Simulation summary

[PBE] TaCrP2 in P3m1, No. 156: DOS near E_F (about ±0.2 eV) = 0.714 states/eV per atom, mean Fermi velocity ⟨v_F⟩ = 1.747 10⁵ m/s, spin polarization P close to the Fermi level = 46.35 %, maximum local spin moment = 1.709 Bohr magnetons
[PBE] MoReS4 in P-6m2, No. 187, at 2 GPa: DOS near E_F (about ±0.2 eV) = 0.556 states/eV per atom, maximum local spin moment = 0.000 Bohr magnetons